DFT results

When Rb2TlNbS4 (space group I-4) is calculated with r2SCAN+rVV10 shifted to the HSE06 gap, the long-wavelength refractive index is 2.21, the ion-clamped dielectric constant is 4.90, the 589 nm refractive index is 2.43, the long-wavelength birefringence is 0.151, the 589 nm birefringence is 0.174 and the lowest photon energy with direct absorption coefficient α_dir ≥ 1 μm⁻¹ is 2.55 eV.
We ran DFT (r2SCAN) on NiIr2 (space group Pnma) and found that its ΔHf is 0.06 eV per atom.
We ran DFT (r2SCAN) on Eu2ZnCoO2S2 (space group P3m1) and found that its ΔHf is -2.00 eV per atom.
We ran DFT (r2SCAN) on CsK2CuO2 (space group I4/mmm) and found that its ab-plane hole mass is 5.6 m₀ and its c-axis hole effective mass is 9.4 m₀.
We ran DFT (r2SCAN) on BaSbO3 (space group C2/m) and found that its electron effective mass is 0.30 m₀.
We ran DFT (r2SCAN) on Ba6PtAu2Zn (space group R3) and found that its modulus of rigidity (G) is 8.3 GPa, its E is 21.7 GPa, its Poisson's ratio (μ) is 0.31, its calculated density is 5.59 g/cm³, its bulk modulus under hydrostatic loading is 19.1 GPa and its universal anisotropy factor AU is 0.47.
We ran r2SCAN+U shifted to the HSE06 gap on RbFeSi3O8 (space group P-1) and found that its long-wavelength refractive index is 1.57, its ion-clamped dielectric constant is 2.48, its 589 nm refractive index is 1.59, its long-wavelength birefringence is 0.018, its 589 nm birefringence is 0.021 and its νd is 45.
When Ca2TeSe (space group R-3m) is calculated with r2SCAN+rVV10, the energy separation between the two highest valence bands is 0.00 eV.
When C15H14O4 (space group P-1) is calculated with r2SCAN+rVV10 shifted to the HSE06 gap, the long-wavelength refractive index is 1.77, the ion-clamped dielectric constant is 3.15, the 589 nm refractive index is 1.83, the long-wavelength birefringence is 0.273, the 589 nm birefringence is 0.323 and the νd is 17.
We ran DFT (r2SCAN) on GaSb2O6 (space group P42/mnm) and found that its N_4s(EF) of Ga in states/(eV·Ga atom) is 0.022, its N_4p(EF) of Ga in states/(eV·Ga atom) is 0.032, its N_5s(EF) of Sb in states/(eV·Sb atom) is 0.31, its N_5p(EF) of Sb in states/(eV·Sb atom) is 0.025 and its N_2p(EF) of O in states/(eV·O atom) is 0.11.
When lithium iron nitride (Li3FeN2) (space group Ibam) is calculated with hybrid DFT (HSE06), the computed energy gap is 3.12 eV.
When Y2Pt3AgGa4 (space group P-4m2) is calculated with DFT (r2SCAN), the unscreened plasma energy of the conduction electrons is 4.73 eV, the minimum unscreened plasma energy over polarizations is 2.77 eV, the energy of the lowest-lying plasmon is 14.34 eV, the negative of the ratio of the real to the imaginary part of the permittivity at 633 nm is 0.76, the solar absorptance of an opaque sample is 35 % and the fraction of daylight transmitted by a 10-nm-thick film is 39 %.
We ran DFT (r2SCAN) on LaRhCuSi2 (space group I-4m2) and found that its D(EF) is 0.65 per eV per atom.
We ran DFT (r2SCAN) on Ca2LaAu6 (space group P6/mmm) and found that its Re εr at 633 nm wavelength is -4.7 and its optical dielectric constant (imaginary part, 633 nm) is 12.
We ran r2SCAN+rVV10 shifted to the HSE06 gap on Rb4CaCd3Br12 (space group Im-3m) and found that its lowest photon energy with direct absorption coefficient α_dir ≥ 10 μm⁻¹ is 4.46 eV, its direct optical absorption coefficient α at λ = 589 nm is 0.00 per μm and its theoretical maximum power conversion efficiency of a 0.5 μm thick solar cell from direct absorption is 1.1 %.
We ran DFT (r2SCAN) on Mg2Cu2Al3 (space group C2/m) and found that its N_3d(EF) of Cu in states/(eV·Cu atom) is 0.063 and its N_3p(EF) of Al in states/(eV·Al atom) is 0.31.
When Cs3Ac2NpS6 (space group C2/m) is calculated with r2SCAN+rVV10 shifted to the HSE06 gap, the index of refraction at 589 nm for light polarized perpendicular to the ab-plane is 2.12, the n(589 nm) at 17° from the b axis is 2.36 and the refractive index at 589 nm in a direction 17° from the a axis is 2.37.
We ran DFT (r2SCAN) on Ba2Ti4O9F2 (space group C2/m) and found that its E_hull is 2 meV atom⁻¹, its E_coh per atom is 6.47 eV per atom and its calculated density is 4.97 g/cm³.
We ran DFT (r2SCAN) on La2Ga2Ge (space group Cmcm) and found that its Drude plasma frequency is 2.50 eV, its root-mean-square Fermi velocity is 3.95 ×10⁵ m/s, its ρ·λ is 33.1 ×10⁻¹⁶ Ω m², its ħω_p,min is 0.95 eV, its maximum Drude plasma frequency is 3.36 eV and its product of bulk resistivity and mean free path (ρ0λ) along the optimal axis is 17.7 ×10⁻¹⁶ Ω m².
We ran r2SCAN+rVV10 on Na4Bi3MnSe8 (space group R-3m) and found that its shortest Mn–Se bond length is 2.70 Å, its shortest Bi–Se bond length is 2.92 Å and its shortest Na–Se bond length is 2.95 Å.
When YAu6Sn (space group C2/m) is calculated with DFT (r2SCAN), the Re εr at 633 nm wavelength is -16 and the optical dielectric constant (imaginary part, 633 nm) is 24.
When C9H14N2O7 (space group P21) is calculated with r2SCAN+rVV10 shifted to the HSE06 gap, the index of refraction along b at a wavelength of 589 nm is 1.53, the refractive index at 589 nm in a direction 13° from the a axis is 1.67 and the refractive index (589 nm, 15° from c) is 1.80.
We ran r2SCAN+rVV10 on GdCuSnTe3 (space group Cmcm) and found that its net magnetic moment μ is 0.00 Bohr magnetons per atom.
When PdAsS (space group P213) is calculated with DFT (r2SCAN), the reflectivity for light of wavelength 450 nm is 44 %, the reflectivity for light of wavelength 550 nm is 36 %, the reflectivity for light of wavelength 633 nm is 45 % and the reflectivity for light of wavelength 650 nm is 46 %.
When RbCaUCl6 (space group P-31c) is calculated with hybrid DFT (HSE06), the computed direct band gap is 3.37 eV.
We ran DFT (r2SCAN) on MnNiSb2 (space group P-3m1) and found that its size of the Ni NMR quadrupolar coupling CQ is 4.87 MHz, its maximum nickel nuclear quadrupole resonance (NQR) frequency is 2.44 MHz, its antimony electric field gradient (Vzz) is 8.93 ×10²¹ V/m², its Sb-site field-gradient asymmetry parameter is 0.00, its size of the Sb NMR quadrupolar coupling CQ is 117 MHz and its maximum antimony nuclear quadrupole resonance (NQR) frequency is 35.2 MHz.
When C16H12BrNO5S (space group P-1) is calculated with r2SCAN+rVV10, the size of the S NMR quadrupolar coupling CQ is 10.5 MHz, the maximum sulfur nuclear quadrupole resonance (NQR) frequency is 5.26 MHz, the bromine electric field gradient (Vzz) is 75.8 ×10²¹ V/m², the Br-site field-gradient asymmetry parameter is 0.08, the size of the Br NMR quadrupolar coupling CQ is 565 MHz and the maximum bromine nuclear quadrupole resonance (NQR) frequency is 283 MHz.
We ran hybrid DFT (HSE06) on MgMn2O(PO4)2 (space group Pnma) and found that its computed energy gap is 2.41 eV.
We ran DFT (r2SCAN) on Hf4GeP7 (space group Pm) and found that its D(EF) is 0.15 per eV per atom.
When YScPt4Al2 (space group P-6m2) is calculated with DFT (r2SCAN), the 400–700 nm absorption cross section per volume of a sphere in water in the small-particle limit is 19 μm²/μm³ and the 700–1350 nm absorption cross section per volume of a sphere in water in the small-particle limit is 6.1 μm²/μm³.
We ran DFT (r2SCAN) on lutetium oxycarbonate (Lu2O2(CO3)) (space group Fmm2) and found that its electron effective mass along the c axis is 1.0 m₀, its effective electron mass in the b direction is 1.1 m₀ and its effective mass of electrons along the crystallographic a axis is 1.6 m₀.
When CsCoRuF6 (space group P-1) is calculated with r2SCAN+U shifted to the HSE06 gap, the computed absorption onset relative to the band gap is 0.38 eV, the lowest photon energy with direct absorption coefficient α_dir ≥ 10 μm⁻¹ is 4.59 eV, the direct optical absorption coefficient α at λ = 589 nm is 0.00 per μm and the theoretical maximum power conversion efficiency of a 0.5 μm thick solar cell from direct absorption is 2.7 %.